Calculated properties

1. Nd3FeO6 (space group Cmc21), at 600 K: r2SCAN+U median mean free path (MFP) of heat-conducting phonons 27 nm, median velocity of the phonons responsible for heat conduction 2.7 km/s, thermal-conductivity-weighted median phonon lifetime 7.5 ps
2. magnesium wolframate (space group No. 13), temperature: 300 K: r²SCAN median mean free path (MFP) of heat-conducting phonons 30 nm, median velocity of the phonons responsible for heat conduction 2.6 km/s, thermal-conductivity-weighted median phonon lifetime 10 ps
3. zinc tin antimonide (space group No. 122), temperature: 300 K: r2SCAN+rVV10 median mean free path (MFP) of heat-conducting phonons 160 nm, median velocity of the phonons responsible for heat conduction 2.0 km/s, thermal-conductivity-weighted median phonon lifetime 80 ps
4. MnCoGe (manganese cobalt germanide) (space group No. 62), temperature: 600 K: r²SCAN median mean free path (MFP) of heat-conducting phonons 8.7 nm, median velocity of the phonons responsible for heat conduction 2.4 km/s, thermal-conductivity-weighted median phonon lifetime 3.5 ps
5. TmCrO3 (space group Pnma), at 300 K: r2SCAN+U median mean free path (MFP) of heat-conducting phonons 88 nm, median velocity of the phonons responsible for heat conduction 3.1 km/s, thermal-conductivity-weighted median phonon lifetime 25 ps
6. C1 F2 Y2 (space group No. 164), temperature: 600 K: r²SCAN median mean free path (MFP) of heat-conducting phonons 8.0 nm, median velocity of the phonons responsible for heat conduction 3.4 km/s, thermal-conductivity-weighted median phonon lifetime 2.3 ps
7. Ru2Si (ruthenium silicide) (space group No. 62), temperature: 300 K: r²SCAN median mean free path (MFP) of heat-conducting phonons 32 nm, median velocity of the phonons responsible for heat conduction 3.0 km/s, thermal-conductivity-weighted median phonon lifetime 8.6 ps
8. clinopyroxene cobalt metagermanate, temperature: 300 K: r2SCAN+U median mean free path (MFP) of heat-conducting phonons 66 nm, median velocity of the phonons responsible for heat conduction 3.3 km/s, thermal-conductivity-weighted median phonon lifetime 16 ps
9. Gd2 O1 S2 (space group No. 14), temperature: 300 K: r²SCAN median mean free path (MFP) of heat-conducting phonons 44 nm, median velocity of the phonons responsible for heat conduction 2.3 km/s, thermal-conductivity-weighted median phonon lifetime 17 ps
10. Ca2NiPtO6 (calcium nickel platinum oxide) (space group No. 14), temperature: 600 K: r2SCAN+U median mean free path (MFP) of heat-conducting phonons 10 nm, median velocity of the phonons responsible for heat conduction 2.9 km/s, thermal-conductivity-weighted median phonon lifetime 3.0 ps
11. dipotassium zinc diphosphate (space group No. 136), temperature: 300 K: r²SCAN median mean free path (MFP) of heat-conducting phonons 15 nm, median velocity of the phonons responsible for heat conduction 2.6 km/s, thermal-conductivity-weighted median phonon lifetime 5.3 ps
12. molybdenum monophosphide (space group No. 187), temperature: 300 K: r²SCAN median mean free path (MFP) of heat-conducting phonons 99 nm, median velocity of the phonons responsible for heat conduction 4.0 km/s, thermal-conductivity-weighted median phonon lifetime 26 ps
13. Ti6Ge5 (titanium germanide) (space group No. 72), temperature: 600 K: r²SCAN median mean free path (MFP) of heat-conducting phonons 16 nm, median velocity of the phonons responsible for heat conduction 3.3 km/s, thermal-conductivity-weighted median phonon lifetime 4.9 ps
14. pseudobrookite-type Sc2TiO5, temperature: 300 K: r²SCAN median mean free path (MFP) of heat-conducting phonons 40 nm, median velocity of the phonons responsible for heat conduction 4.2 km/s, thermal-conductivity-weighted median phonon lifetime 7.2 ps
15. MnCr2F8 (manganese chromium fluoride) (space group No. 121), temperature: 300 K: r2SCAN+U median mean free path (MFP) of heat-conducting phonons 10 nm, median velocity of the phonons responsible for heat conduction 2.8 km/s, thermal-conductivity-weighted median phonon lifetime 3.7 ps
16. orthorhombic LuFeO3, temperature: 600 K: r2SCAN+U median mean free path (MFP) of heat-conducting phonons 19 nm, median velocity of the phonons responsible for heat conduction 2.9 km/s, thermal-conductivity-weighted median phonon lifetime 4.9 ps